According to RPBE, C transport along the Σ9 (114) symmetric [1-10]-tilt grain boundary in face-centered cubic Cu (remark: the same calculation in r2SCAN missed its lab check) has a segregation energy from its most stable site in bulk Cu (negative if bound) of -0.37 eV.